DFT results

## Ga-P bond breaking by H3PO4(aq) in GaP modeled as a Ga(OH)2(H2O)-PH2 cluster, 3 further explicit waters, etchant at 1 mol/L, a path on which the metal first binds the new group
ωB97M-V/SMD//B3LYP-D4 results
remark: this method missed its lab check; the metal has fewer neighbors than in many solids, so may react far more easily than its film; the metal may hold too few waters; ωB97M-V's barriers on metals are below measured ones
gas-phase electronic contribution to ΔG‡ at 25 °C: 102.2 kJ/mol
continuum solvation contribution to ΔG‡ at 25 °C: -28.6 kJ/mol
ΔZPE‡ at 25 °C: -8.5 kJ/mol
entropy term (-TΔS) of the free energy barrier at 25 °C: 6.3 kJ/mol

## water attack on cluster-modeled GeO2 (Ge(OH)3-OGe(OH)3) with Ge-O bond rupture in aqueous solution, 2 further explicit waters, in pure water, associative path
ωB97M-V/SMD//B3LYP-D4 results
remark: this method missed its lab check
gas-phase electronic contribution to ΔG‡ at 25 °C: -38.6 kJ/mol
continuum solvation contribution to ΔG‡ at 25 °C: 20.4 kJ/mol
ΔZPE‡ at 25 °C: 20.0 kJ/mol
ΔH_therm contribution to ΔG‡(25 °C): -9.9 kJ/mol
entropy term (-TΔS) of the free energy barrier at 25 °C: 67.7 kJ/mol

## Si–O bond cleavage in the silicon oxynitride cluster model SiF3-OSi(NH2)3 by HF in aqueous solution, 3 further explicit waters, etchant at 1 mol/L, associative path
ωB97M-V/SMD//B3LYP-D4 results
remark: this method missed its lab check
gas-phase electronic contribution to ΔG‡ at 25 °C: 64.3 kJ/mol
continuum solvation contribution to ΔG‡ at 25 °C: -21.6 kJ/mol
ΔZPE‡ at 25 °C: -10.4 kJ/mol
ΔH_therm contribution to ΔG‡(25 °C): -3.0 kJ/mol
entropy term (-TΔS) of the free energy barrier at 25 °C: 5.8 kJ/mol